According to transition-state theory on RPBE//r²SCAN+rVV10, the reaction O-Zr(NMe2)3* + H2S → O-Zr(NMe2)2(SH)* + HNMe2 (co-reactant's ligand exchange; following O-H* + Zr(NMe2)4 → O-Zr(NMe2)3* + HNMe2; the grafted Zr is bonded to one O and one OH of the surface) on (101) face of α-cristobalite (SiO2) bearing 4.9 single silanols (≡Si–OH) per square nanometre (1.63 nm² surface cell) (remark: r2SCAN+rVV10 missed its lab check on barriers; the starting surface has a lower form) has a base-10 logarithm of the forward reaction rate (s⁻¹ per vacant site) for the gaseous reactant at 1 Torr and 100 °C of -3.3, a base-10 logarithm of the forward reaction rate (s⁻¹ per vacant site) for the gaseous reactant at 1 Torr and 200 °C of -2.2, a base-10 logarithm of the forward reaction rate (s⁻¹ per vacant site) for the gaseous reactant at 1 Torr and 300 °C of -1.5 and a base-10 logarithm of the forward reaction rate (s⁻¹ per vacant site) for the gaseous reactant at 1 Torr and 400 °C of -1.0.
According to r²SCAN+rVV10//rev-vdW-DF2, the reaction Ru(cymene)(tmm)* → Ru(cyclo[C(C(CH3)2)CHCHC(CH3)CHCH])(tmm)* + H* on Ru(0001) precovered with 1.9 tmm per nm² (1.59 nm² cell, cymene: p-cymene, tmm: trimethylenemethane) (remark: the same calculation in rev-vdW-DF2 missed its lab check on clean surfaces' barriers; the barrier may be too high, as the path starts above the reactants' lowest state) has a forward activation barrier from the adsorbed reactant of 0.71 eV.